Simulation summary

α-cristobalite SiO2(101) slab with 4.9 single Si–OH groups per square nanometer of surface, reaction O-H* + Ta(OEt)5 → O-Ta(OEt)4* + EtOH (first ligand exchange), periodic cell with a 1.63 nm² cross section; rev-vdW-DF2//r²SCAN+rVV10 (remark: r2SCAN+rVV10 missed its lab check on barriers); Ea (from the adsorbed state) 0.00 eV; transition state energy ETS referenced to the non-interacting reactants -1.51 eV; activation barrier for the reverse reaction, starting from the adsorbed products 0.38 eV